[DFT-HSE06] SiO2/Si(001), O atom (bonded to 2 Si at 1.62 Å with an angle of 128°; 3.6 Å from the defect's centre; 2.8 Å into the amorphous SiO2 from the interface) at a Si dangling bond (backed by three Si, a model of the Pb1 centre) with Al in place of the Si (charge 0; 0.8 Å into the Si from the interface) in a stack (remark: one small model of the interface): ground-state intrinsic atomic orbital (IAO) charge on the oxygen atom = -0.93 e
[DFT-HSE06] Al2O3-covered 4H-SiC(0001), O atom (bonded to 1 Si at 1.72 Å and 2 Al at 1.87 to 1.96 Å; 2.3 Å from the defect's centre; 0.9 Å into the amorphous Al2O3 from the interface at the Si face (0001) of 4H-SiC) at an O vacancy (charge 0; 2.9 Å into the amorphous Al2O3 from the interface at the Si face (0001) of 4H-SiC) in a stack (remark: one small model of the interface): ground-state intrinsic atomic orbital (IAO) charge on the oxygen atom = -0.84 e
[DFT-HSE06] SiO2 on Si0.75Ge0.25(001) strained to Si, added O atom (bonded to 1 H at 0.96 Å and 1 Si at 1.64 Å with an angle of 119°; 0.6 Å into the amorphous SiO2 from the interface) at a Si dangling bond (backed by two Si and one Ge, a model of the Pb1 centre) with added OH (charge 0; 0.2 Å into the amorphous SiO2 from the interface) in a stack (remark: one small model of the interface; the alloy is an ordered stand-in): ground-state intrinsic atomic orbital (IAO) charge on the oxygen atom = -0.83 e
[DFT-HSE06] a-Al2O3/a-In3GaZn2O8 stack, O atom (bonded to 1 S at 1.61 Å, 1 Al at 1.93 Å and 1 In at 2.35 Å; bonded to the added S; 1.8 Å into the amorphous In3GaZn2O8 from the interface) at an O vacancy with added S (charge +6; 1.1 Å into the amorphous In3GaZn2O8 from the interface) in a stack (remark: one small model of the interface; includes a wider rearrangement of the stack; an unsure alignment; atoms move off their sites; the passivant doesn't stay bonded at the defect): ground-state intrinsic atomic orbital (IAO) charge on the oxygen atom = -0.76 e
[DFT-HSE06] a-HfO2/a-InGaZnO4 stack, O atom (bonded to 1 H at 0.97 Å, 1 Ga at 1.81 Å and 1 Zn at 2.05 Å; bonded to the added H; 5.9 Å into the amorphous InGaZnO4 from the interface) at an O vacancy with added 2 H (charge +4; 5.5 Å into the amorphous InGaZnO4 from the interface) in a stack (remark: one small model of the interface; includes a wider rearrangement of the stack; atoms move off their sites; the passivant doesn't stay bonded at the defect): ground-state intrinsic atomic orbital (IAO) charge on the oxygen atom = -0.85 e
[DFT-HSE06] a-HfO2/a-SiO2 stack, O atom (bonded to 1 Si at 1.59 Å and 1 Hf at 2.02 Å with an angle of 160°; 5.0 Å from the defect's centre; 0.2 Å into the amorphous SiO2 from the interface) at interstitial O (charge -2; 1.4 Å into the amorphous SiO2 from the interface) in a stack (remark: one small model of the interface; includes a wider rearrangement of the stack; a lower structure may be missing): ground-state intrinsic atomic orbital (IAO) charge on the oxygen atom = -0.89 e
[DFT-HSE06] Al2O3/SiO2 on Si(001), O atom (bonded to 2 Si at 1.62 to 1.64 Å with an angle of 157°; 1.6 Å from the defect's centre; 0.1 Å into the Si from the Si/SiO2 interface at the channel's upper face) at a Si dangling bond (backed by two Si and one O) (charge 0; spin moment 1 μB; 0.6 Å into the Si from the Si/SiO2 interface at the channel's upper face) in a stack (remark: one small model of the interface): ground-state intrinsic atomic orbital (IAO) charge on the oxygen atom = -0.90 e
[DFT-HSE06] HfO2 on Si(001), O atom (bonded to 1 Si at 1.64 Å and 1 Hf at 2.02 Å with an angle of 140°; 4.0 Å from the defect's centre; 0.8 Å into the amorphous HfO2 from the interface) at a Si dangling bond (backed by three Si) with N in place of the Si (charge 0; 1.2 Å into the Si from the interface) in a stack (remark: one small model of the interface): ground-state intrinsic atomic orbital (IAO) charge on the oxygen atom = -0.86 e
[DFT-HSE06] Si0.75Ge0.25(001) channel strained to Si with HfO2/SiO2 as gate dielectric, O atom (bonded to 1 H at 0.98 Å, 1 Si at 1.70 Å and 1 Hf at 2.19 Å; bonded to the added H; 2.3 Å into the amorphous SiO2 from the SiO2/HfO2 interface nearest the channel's lower face) at interstitial H (charge +1; 2.8 Å into the amorphous SiO2 from the SiO2/HfO2 interface nearest the channel's lower face) in a stack (remark: one small model of the interface; the alloy is an ordered stand-in): ground-state intrinsic atomic orbital (IAO) charge on the oxygen atom = -0.79 e
[DFT-HSE06] a-Al2O3/a-InGa3Zn2O8 stack, added O atom (bonded to 1 O at 1.47 Å, 1 Al at 1.89 Å and 1 Ga at 2.13 Å; 0.9 Å into the amorphous InGa3Zn2O8 from the interface) at interstitial O (charge 0; 0.9 Å into the amorphous InGa3Zn2O8 from the interface) in a stack (remark: one small model of the interface): ground-state intrinsic atomic orbital (IAO) charge on the oxygen atom = -0.44 e